DFT results

Task: estimate the r2SCAN on r2SCAN+rVV10 geometries result for a surface Si atom (bonded to 4 Ni and Si, and to Sn of the adsorbate; 0.1 Å above the adsorbate-free surface's top heavy atom) beside reacted SnCl4 (split into Cl2Sn (on Ni and Si) and 2 × Cl (on Si)) on clean NiSi(010) surface (indexed in Pnma with b as the shortest axis) (coverage 0.89 per nm²) (remark: the thin slab distorts; the surface is metastable, as it has a lower form; other products may be lower).
Answer: Bader charge of Si (ground state) 0.13 e and Bader charge of Si (with the core hole, counting its charge) -0.60 e

Task: estimate the optB86b-vdW result for a WS2 monolayer on a polar CuBiP2S6 monolayer (2×2 on 1×1 cells, the polar layer strained to fit, the polar layer's dipole away from WS2, which lies on its side without the Cu) (remark: not checked against measurements).
Answer: interlayer binding energy 19.65 meV/Å², interlayer spacing between the facing atomic planes 3.260 Å and electrostatic potential step (vacuum above minus below) -0.308 V

Q: What does transition-state theory on optB88-vdW//r2SCAN+rVV10 give for the reaction O-H* + Ru(tmm)(CO)3 → O-Ru(CO)3(tmm·H)* (Ru(tmm)(CO)3 = tricarbonyl(trimethylenemethane)ruthenium) at a full inhibitor layer of aniline (bound by aniline + OH* → C6H6N* + H2O; 4.2 per nm²) on Cu2O(100) with 5.6 bridging OH/nm² (model of native copper oxide) (1.43 nm² cell, gas at 10 Pa) (remark: not checked against measurements; from a constrained structure, not a true saddle; the final products' energy is unknown; with estimated vibrations)?
A: The log10 of the net rate per site in s⁻¹, ignoring competing reactions (150 °C) is -43.8, the log10 of the net rate per site in s⁻¹, ignoring competing reactions (250 °C) is -35.6 and the log10 of the net rate per site in s⁻¹, ignoring competing reactions (350 °C) is -30.0.

Task: estimate the HISS result for a layer stack of Al2O3 on the (001) surface of silicon (interface 2, the lower (001) face of Si against Al2O3) (remark: one small model of the interface; the same calculation in HSE06 missed its lab check).
Answer: valence band offset (VBM of Si less that of amorphous Al2O3) 3.88 eV and conduction band offset (CBM of amorphous Al2O3 less that of Si) 1.22 eV

Task: estimate the scalar-relativistic r2SCAN result for the Cl + Fe system (two neutral atoms in free space) (lowest electronic state found, relative to the separate atoms) (remark: not checked against measurements).
Answer: interaction energy (1.1 Å apart) 38.03 eV, interaction energy (1.2 Å apart) 23.22 eV, interaction energy (1.3 Å apart) 13.47 eV, interaction energy (1.4 Å apart) 6.958 eV, interaction energy (1.5 Å apart) 2.642 eV and interaction energy (1.6 Å apart) -0.155 eV

Task: estimate the r2SCAN on HSE06 geometries result for P at the Ga position in GaAs (charge +1, spin 1/2, about C3v symmetry, nucleus: As with 1 P at 2.42 Å and 3 Ga at 2.50 Å, 3.96 Å from the atom with the most spin) (remark: rough, as it's sensitive to the k-mesh; the isotropic part lacks core polarization; in a test radical the isotropic part was over 25% off the all-electron value).
Answer: isotropic ⁷⁵As hyperfine coupling a 54.3 MHz and axial ⁷⁵As hyperfine coupling b (A∥ = a + 2b) 26.3 MHz

Q: What does DD-r2SCAN give for P on Si's site in beta-Si3N4 in P63/m (net spin 0 μB at charge -1 and 1 μB at charge -2) (remark: it has rearranged away from the named sites; one charge is never the lowest (negative U); from an extrapolated curve; such barriers missed their lab check, and real ones can be far lower)?
A: The classical capture barrier from the configuration-coordinate curves (electron capture at charge -1) is 0.09 eV, the Marcus capture barrier (electron capture at charge -1) is 0.09 eV and the Marcus capture barrier (hole capture at charge -2) is 1.76 eV.

Q: What does transition-state theory on ωB97M-V//r2SCAN+rVV10 give for (dimethylamino)trimethylsilane adsorbed on amorphous SiO2 with 4.1 OH per 100 Å² of surface (1.45 nm² cell, gas at 10 Pa) (remark: not checked against measurements; one patch of a glass that a learned potential made; the slab has a lower form)?
A: The log10 of the equilibrium fractional coverage by the intact molecule, ignoring reactions (250 °C) is -4.8.

Task: estimate the RPBE on rescaled rev-vdW-DF2 geometries result for a layer of atomic O on the Si-terminated tetragonal WSi2(112) surface (4.8 O atoms/nm²) (remark: the same calculation in rev-vdW-DF2 missed its lab check on pure metals).
Answer: mean adsorption energy per O atom (O taken from gaseous H2O minus H2, negative if exothermic) -0.79 eV

Q: What does PBE0-D3(BJ)/SMD//B3LYP-D4 with 12 explicit outer waters give for [Ni(H2O)6]^2+ + C2H4N4 <=> [Ni(C2H4N4)(H2O)5]^2+ + H2O (aqueous) (ligand, in any protonation state: 3-amino-1,2,4-triazole) (remark: the same calculation in ωB97M-V/SMD missed its lab check; the method's mean absolute error on like measurements is 2.2 log units)?
A: The log10 of the binding constant at 25 °C is 5.2.

Q: What does LAK on r2SCAN geometries give for an O atom (bonded to 1 Ga and 2 Zn at 1.78 to 2.02 Å) in low-density amorphous structure of InGaZnO4 at 5.24 grams per cubic centimetre (defect-free, quenched sample 8) (remark: such values missed their lab check; a learned potential made the glass)?
A: The quadrupole coupling C_Q of ¹⁷O is 3.64 MHz.

Task: estimate the CCSD(T)//PBE0-D3(BJ) result for the gas-phase reaction ZrCpBr3 → ZrCpBr2 + Br (remark: not checked against measurements).
Answer: bond dissociation enthalpy at 298 K 391.8 kJ/mol

Q: What does r2SCAN+rVV10 give for an unsupported (211) nanosheet comprising 3 cationic layers of antipolar Pbca-HfO2 (indexed on a 10.0 × 5.2 × 5.0 Å cell, bare) (remark: this method missed its lab check)?
A: The change from the bulk in the spacing between cation layers 1 and 2 (counted from the surface, mean of both faces) is 0.4 %.

Task: estimate the RPBE//rev-vdW-DF2 result for the reaction Co(CH3NC(CH3)NCH2)* → Co* + CH3NC(CH3)NCH2* on Co/Si-terminated CoSi(100) precovered with 6.8 SiCl per nm² (1.17 nm² cell) (remark: the layer has a lower arrangement that the search missed; the saddle has no imaginary mode on a rigid slab; the layer rearranges into a lower form than its reference; it binds differently on the clean surface).
Answer: energy of the transition state less that on the clean surface, both relative to the gas 1.11 eV

Task: estimate the HSE06 on r2SCAN geometries result for an O atom (bonded to 3 Ga at 1.81 to 1.93 Å) in amorphous Ga2O3 (a-Ga2O3) (defect-free, quenched sample 4) (remark: such values missed their lab check; a learned potential made the glass).
Answer: quadrupole coupling C_Q of ¹⁷O 6.48 MHz

Q: What does a collision-limit estimate on r2SCAN-D4//PBE0-D3(BJ) give for the gas-phase reaction LaCl2(OH) → LaCl2 + OH (remark: not checked against measurements)?
A: The log10 of an upper bound on the high-pressure rate constant in s⁻¹ (200 °C) is -41.0, the log10 of an upper bound on the high-pressure rate constant in s⁻¹ (300 °C) is -30.9 and the log10 of an upper bound on the high-pressure rate constant in s⁻¹ (400 °C) is -23.8.

Task: estimate the RPBE//r2SCAN+rVV10 result for the reaction Al(C2H5)3* → Al vacancy + Al(C2H5)3(g) at a top Al atom (originally bonded to 2 O and 2 F) on amorphous Al2O3 surface with an F coverage of 7.2 nm⁻² (1.11 nm² cell) (remark: not checked against measurements; a state may be metastable; one patch of a glass that a learned potential made; the surface is metastable, as it has a lower form).
Answer: desorption energy of the etch product -0.08 eV

Task: estimate the B2GP-PLYP-D3(BJ)//ωB97X-D3(BJ) result for the reaction TaH2Cl2(g) + e⁻ → TaHCl2⁺(g) + H⁻(g) + e⁻ (remark: not checked against measurements).
Answer: thermochemical threshold energy at 0 K 10.19 eV

Task: estimate the HSE06 result for an N dangling bond bonded to two Si, close to the interface of Si3N4 on (001) Si (4.1 Å into the amorphous Si3N4 from interface 2, total charge 0, reaction: N• + H2 → N-H + H) (remark: one path at one site in one model; the H2 is bound to the site; the released atom ends up bonded, not free; a doubtful saddle; no saddle lies above both ends; a carrier stays in the bands, so the reacting atoms have another charge; not checked against measurements).
Answer: reverse barrier 0.89 eV

Q: What does r2SCAN+rVV10 give for a single Cu adatom on fcc Co(111) (remark: this method missed its lab check on metal adatoms)?
A: The adsorption energy from the free atom (negative if bound) is -3.438 eV.

Q: What does r2SCAN+rVV10//rev-vdW-DF2 give for the reaction cyclo[CCCH2CH2CCCH2CH]* + O* → cyclo[CCCH2CH2CCCHCH]* + OH* on Ru(0001) (remark: the same calculation in rev-vdW-DF2 missed its lab check)?
A: The activation barrier from the separately adsorbed reactants is 1.73 eV.

Task: estimate the optB88-vdW//rev-vdW-DF2 result for surface-bound Al(N(CH3)2)Br2 on Al3Sc (111), Al/Sc-terminated (remark: the same calculation in rev-vdW-DF2 missed its lab check).
Answer: adsorption energy (negative if bound) -2.15 eV and formation energy (against Al(s), HBr(g), CH4(g), NH3(g) and H2(g)) -2.96 eV

Task: estimate the r2SCAN result for the 10 O atoms (those within 4 Å of the defect) at interstitial H (charge -1; as H on metal; nearest metals Zn at 1.6 Å, Zn at 1.8 Å, In at 2.9 Å, Zn at 3.0 Å and In at 3.3 Å) in amorphous In-Ga-Zn-O (In:Ga:Zn = 1:1:4) (remark: not checked against measurements; a learned potential made the glass; usually not the lowest form at this charge; without the cell's charged background, about 0.2 eV higher per unit of positive charge).
Answer: mean initial-state O 1s binding-energy shift (relative to the same atoms without the defect) -0.16 eV

Q: What does r2SCAN+rVV10 give for a shorted capacitor of polar (Pca21) Hf0.5Zr0.5O2 (001) between N-ended VN(111) electrodes (8 cation planes thick, ordered alloy, rock-salt VN strained to fit the film, abrupt single-domain model, polarization counted from cubic fluorite) (remark: not checked against measurements; an electrode reconstructed; sensitive to spin)?
A: The out-of-plane electric field in the film (negative if it opposes the polarization) is 6.0 MV/cm.

Task: estimate the HSE06 result for near-interface oxygen vacancy in a-Al2O3/a-InGaZnO4 (5.1 Å into the amorphous Al2O3 from interface 2, at a site bonded to 3 Al) (remark: one site in one model).
Answer: net spin moment (charge state 0) 0.00 μB and shortest distance across the vacancy, Al-Al (charge state 0) 2.56 Å

Q: What does rev-vdW-DF2//r2SCAN+rVV10 give for SiBr4/monolayer MoS2, freestanding (coverage 0.72 per nm², intact) (remark: not checked against measurements)?
A: The adsorption energy (negative if bound) is -0.44 eV.

Task: estimate the optB88-vdW on rev-vdW-DF2 geometries result for an ordered monolayer of the thiol C4H10S (R-SH → RS* + ½ H2, R = butyl) on pristine Rh(111) (4.6 molecules per nm², 2 per cell) (remark: this kind of calculation missed its lab check; such changes were mostly too negative; noisy by about 0.05 eV).
Answer: change in work function on coating -1.70 eV

Q: What does HSE06 give for Mo at the Ga position in GaP (with the pure elements as reservoirs) (remark: a hybrid suits this metal reservoir poorly; not checked against measurements)?
A: The formation energy with Fermi level in mid gap is 2.40 eV, the most stable charge with Fermi level in mid gap is 0.00 e, the formation energy with Fermi level at valence band top (charge +1) is 1.51 eV, the formation energy with Fermi level at valence band top (charge 0) is 2.40 eV and the formation energy with Fermi level at valence band top (charge -1) is 3.84 eV.

Q: What does PBE0-D3(BJ)//ωB97X-D3(BJ) give for the gas-phase dissociative electron attachment e⁻ + GaMe2(NEt2) → GaMe(NEt2) + CH3⁻ (remark: not checked against measurements)?
A: The thermochemical threshold energy at 0 K is 3.25 eV.

Q: What does rev-vdW-DF2 give for the sublimation Al2(C7H13N2)2(Me)4(s) → Al2(C7H13N2)2(Me)4(g) (C7H13N2 has SMILES CC(C)[N-]C1=NCCC1) (molecular crystal, space group P21/c, 2 formula units per primitive cell) (remark: this method missed its lab check on differences between like compounds; probably too high, as the crystal has no thermal expansion or disorder)?
A: The sublimation entropy at 298 K and 1 bar is 252 J/(mol K).

Q: What does B2GP-PLYP-D3(BJ)//ωB97X-D3(BJ) give for gaseous SiHF2Cl (name: chlorodifluorosilane)?
A: The vertical ionization energy is 12.79 eV and the adiabatic ionization energy is 12.12 eV.

Task: estimate the B2GP-PLYP-D3(BJ)//ωB97X-D3(BJ) result for the process e⁻ + Al(AsH3) → Al⁻ + AsH3 (DEA, gas phase) (remark: not checked against measurements).
Answer: thermochemical threshold energy at 0 K -0.06 eV